Calculated properties

- Zr2SnC MAX phase: r2SCAN Drude plasma frequency calculated with r2SCAN 4.94 eV, r2SCAN resistivity of a square wire of width 8 nm at 300 K 25.7 uOhm cm, phonon-limited resistivity at 77 K from the Ziman formula (r2SCAN) 2.56 uOhm cm, Drude relaxation time at 300 K (r2SCAN) 11.7 fs, phonon-limited (1/ρ)(dρ/dT) at T = 300 K from r2SCAN 0.384 % per K, resistivity anisotropy ρ_max/ρ_min (r2SCAN) 2.09
- Fe13Ga3 (Amm2, #38): r2SCAN smallest unscreened plasma frequency for any polarisation direction 4.13 eV, largest plasma energy ħω_p along any direction 4.74 eV, ħω_p,a 4.74 eV, ħω_p,b 4.53 eV, unscreened plasma frequency along c 4.13 eV, RMS Fermi velocity v_F,rms 3.81 10⁵ m/s
- Sm6NpO12 (R-3, #148): r2SCAN (remark: 4f moments left out; the magnetic order is undecided) maximum local moment m_max 1.03 μB, saturation magnetization 0.04 T, E(lowest non-FM order) − E(FM) 0.0 meV per magnetic atom
- AgHg2GaTe4 (I-42m, #121): HSE06 calculated band gap 0.60 eV
- Sr3Se2S (Cc, #9): HSE06 calculated direct gap E_g^dir 3.71 eV
- CoSn(BO3)2 (R-3, #148): r2SCAN+U mean free path at which the normalized cumulative κ_ph reaches 0.5 at 300 K in r²SCAN+U BTE calculations 56.3 nm, r2SCAN+U BTE 4ph share of heat-carrying phonon scattering at T = 300 K 3.9 %
- (111) HfTaRe2 surface (Fm-3m, #225): r2SCAN surface energy γ 3.45 J/m²
- (10-17) Fe5Co2 surface (R-3m, #166): r2SCAN+rVV10 surface energy γ 3.00 J/m²
- ilmenite CdSnO3 (R-3): r2SCAN ρ 7.13 g/cm3, energy relative to competing phases 1 meV atom⁻¹, cohesive energy (E_coh) 4.21 eV atom⁻¹ [measured: CdSnO3 (perovskite type, Pnma): density = 7.615 g/cm³ (X-ray cell volume)]
- (001) Cu2Sb-type MnAlGe surface: r2SCAN surface energy γ 1.27 J/m²
- Pb3SnTe4 (R-3m), temperature: 600, bands: hse06, carriers: holes, doping: 19: perturbation theory (r2SCAN) clamped-ion permittivity ε_∞ used for AMSET transport calculations 27.7
- Sc4Zr3O12 (P-1, #2): HSE06 calculated band gap 5.82 eV
- Cu2MgSnTe4 (I-42m), temperature: 600, carriers: holes, doping: 19: r2SCAN hole drift mobility along the second-best axis at T = 600 K from AMSET 82 cm²/Vs, Fröhlich scattering fraction for holes in the impurity-free crystal at 600 K 87 %, polar optical phonon scattering rate of holes in the pure crystal at 600 K 32.7 per ps, μ_h (p = 10¹⁹ cm⁻³, 600 K, AMSET) 62 cm²/Vs, electrical conductivity σ computed with AMSET for 10¹⁹ cm⁻³ hole doping at 600 K 112 S/cm, p-type PF_max (AMSET, best axis, 600 K) 27.3 μW/(cm K²)
- La3InTe6 (P-1, #2): a fit to the RPA's screening (on r2SCAN's bands) screening parameter 1.19 Å⁻¹
- ordered InAs0.25P0.75 (P-43m, #215): HSE06 formation energy -0.34 eV atom⁻¹
- double perovskite La2MgTiO6, temperature: 300, mass of: La, mass: 45.0: Boltzmann equation in r2SCAN, with La's mass set to 45 orientation-averaged phonon thermal conductivity at 300 K from the Boltzmann transport equation using r²SCAN and a modified mass for one element 5.50 W/m·K, largest eigenvalue of κ_lat (r2SCAN, phonon BTE, T = 300 K, one element's mass altered) 6.14 W/m·K, r2SCAN BTE phonon thermal conductivity κ_ph in the direction of poorest heat conduction at 300 K, with one element assigned a different mass 5.05 W/m·K, κ_L,max/κ_L,min at 300 K (r²SCAN, BTE, mass of one element modified) 1.22, κ_lat (avg., isotopically pure, 300 K, r2SCAN-BTE, mass of one element modified) 5.52 W/m·K, mean relative phonon linewidth at 300 K (BTE, r2SCAN, one element's mass changed) 2.39 %
- Sc4CS2 (Cmmm, #65): r2SCAN mean atomic volume 18.4 Å3/atom
- NaScHfO4 (Pmc2_1, #26): HSE06, on the structure from r2SCAN high-frequency dielectric constant (HSE06) 3.64
- SrGa2 (P6/mmm): r2SCAN electrical resistivity due to phonon scattering at 300 K along the least resistive direction 22.16 uOhm cm
- Dy2BC (C2/m): r2SCAN G 42 GPa, tensile modulus 104 GPa
- (11-1) NbI3Cl surface (C2/m, #12): r2SCAN+rVV10 surface energy γ 0.10 J/m²
- (010) ZrSi2-type HfGe2 surface: r2SCAN surface energy γ 1.30 J/m²
- Cu3(SeO3)2F2 (C2/m): r2SCAN+U+rVV10 ρ 4.72 g/cm3, energy relative to competing phases 68 meV atom⁻¹
- CsScW2O8 (P-3m1), (10-12) surface: r2SCAN+rVV10 surface energy γ 0.40 J/m²